Simulation summary

In(101) in contact with rock salt-type NaCl(110) by r2SCAN+rVV10 with HSE06 band edges → electron barrier height 2.43 eV
rhombohedral InF3(0001) grown on orthorhombic ScAlO3(110) by r2SCAN+rVV10 → W_sep 1.74 J/m², minimum interfacial distance 1.84 Å, interface dipole Δ 1.49 eV
hexagonal TaS2(0001) grown on hexagonal MoTe2(0001) by r2SCAN+rVV10 → minimum interfacial distance 3.52 Å, interface dipole Δ 1.31 eV
a-Zn0.9Ga0.1O0.76N0.19 on a GaN substrate by r2SCAN with hybrid band edges (remark: a learned potential made the glass; this method failed a lab check: barrier for electrons) → conduction band offset (CBO, Zn0.9Ga0.1O0.76N0.19 relative to GaN) -0.812 eV